{"formula": "cubic Mn3Ga", "sg": "Fm-3m", "case": "at 1.5 GPa", "xc": "HSE06 hybrid DFT", "remark": "doubtful", "average volume per atom [Å³/atom]": 15.7}
{"formula": "CI3F", "sg": "No. 62", "case": "at p = 1.5 GPa", "xc": "r²SCAN+D3(BJ)", "calculated smallest valence-to-conduction band gap at the same k-point [eV]": 1.949}
{"formula": "HfZr2S2Te4", "sg": "Cm", "case": "-2.4% biaxial strain in the (001) plane", "xc": "rev-vdW-DF2", "average volume per atom [Å³/atom]": 26.9}
{"formula": "KGaPbS4", "sg": "I-4", "xc": "PBEsol+D3(BJ)", "effective mass of electrons [m₀]": 1.07}